1. the gas-phase ion-pair formation e⁻ + W(NtBu)(NMe2)2 → W(NtBu)(NMe2)⁻ + NMe2⁺ (rearranged) + e⁻: B2GP-PLYP-D3(BJ)//ωB97X-D3(BJ) (remark: not checked against measurements; a ground state's spin is unsure) 0 K thermochemical threshold energy 9.03 eV
2. wurtzite AlN (P63mc), Mn on Al's site, charge +2, spin 1, about C3v symmetry, nucleus: Al with 4 N at 1.87 to 1.97 Å, 3.12 Å from the atom with the most spin, mean of 3 alike: DD-PBE0 on HSE06 geometries (remark: the isotropic part lacks core polarization) isotropic ²⁷Al HFCC 5.49 MHz, ²⁷Al dipolar hyperfine coupling b (A<sub>∥</sub> = a<sub>iso</sub> + 2b) 1.06 MHz